DFT results

rhombohedral Al₉BBeO₁₆ (space group R3m, rhombohedral) by DFT (r2SCAN) => compression modulus 204 GPa
Be2SiC2 (space group P-4m2) by r²SCAN+rVV10 => compression modulus 220 GPa
orthorhombic BaCaO₇V₂ (space group Pnma, orthorhombic) by r²SCAN+rVV10 => compression modulus 59 GPa
hexagonal MoTc₃Zr₂ (space group P6₃/mmc, hexagonal) by DFT (r2SCAN) => compression modulus 218 GPa
tetragonal BeCdCuGaTe₄ (space group I4̄, tetragonal) by r²SCAN+rVV10 => compression modulus 54 GPa
tetragonal CdPSb (space group P4₁22, tetragonal) by DFT (r2SCAN) => compression modulus 42 GPa
rhombohedral Mg₄O (space group R3̄m, rhombohedral) by DFT (r2SCAN) => compression modulus 58 GPa
monoclinic Bi₄O₁₆TaV₃ (space group P2, monoclinic) by r²SCAN+U => compression modulus 97 GPa
Ω-MoU₂ by DFT (LDA) => compression modulus 209 GPa
tetragonal CuO₂Zn (space group P4̄m2, tetragonal) by r²SCAN+U => compression modulus 131 GPa
triclinic Nb₃O₂₄Sc₁₁ (space group P1, triclinic) by DFT (r2SCAN) => compression modulus 182 GPa
TaCu3 (space group P4/nmm) by DFT (r2SCAN) => compression modulus 170 GPa
orthorhombic Br₂Pd (space group Pnma, orthorhombic) by DFT (r2SCAN) => compression modulus 9 GPa
tetragonal GeLi (space group I4₁/amd, tetragonal) by DFT (r2SCAN) => compression modulus 49 GPa
Rb5AlO4 (space group P21/c) by DFT (r2SCAN) => compression modulus 27 GPa
cubic C₄GaTi₃ (space group Pm3̄m, cubic) by DFT (r2SCAN) => compression modulus 238 GPa